Computed values

| formula | symmetry | system | functional | remark | net magnetic moment [μB per atom] | measured |
|---|---|---|---|---|---|---|
| low-temperature 2H-BaMnO3 | - | ε_[0001] = +0.5%, uniaxial | PBE | - | 0.60 | - |
| Cs2NaMnF6 | Fm-3m, cubic | - | r²SCAN | - | 0.40 | - |
| MnSbO3 | R3m | -1% biaxial strain in the (0001) plane | RPBE | - | 0.80 | - |
| CoPt | Pm-3m, cubic | - | r²SCAN+rVV10 | - | 1.21 | CoPt (tetragonal, P4/mmm): saturation moment per atom = 1.18 μB (low temperature) |
| Mn2Fe3Co3 | Pmm2, orthorhombic | ε_[100] = +3.6%, uniaxial | PBE | doubtful | 0.40 | - |
| La2MoN2O2 | P-6m2 | at 6 GPa | LAK | - | 0.18 | - |
| RuIr2Co | C2/m, monoclinic | -0.8% (001) biaxial strain | BLYP | - | 0.29 | - |
| Fe4CoNi | Pm | - | rSCAN | - | 2.22 | - |